Simulation summary

crystal; symmetry; functional; computed SOC-corrected band gap [eV]
ordered Ba0.125Sr0.875Ta4O11; No. 149; HSE06; 4.87